formula  case  theory  remark  binding energy of the reactant to the surface (negative if bound) [eV]
a-SiO₂ surface at a coverage of 4.1 Si-CH₃ nm⁻²  etch step (*O)2Si(CH3)2 + HCl(g) → (*O)2SiCl(CH3) + CH4(g) (HCl replacing CH3), attack on the 1.84 Å bond of the Si with pre-reaction bonds to O (1.64, 1.65 Å) and C (1.84, 1.85 Å), in a cell of 1.45 nm²  HSE06-D3(BJ)//r2SCAN+rVV10  not checked against measurements; one patch of a glass that a learned potential made; one site of one small amorphous model  -0.33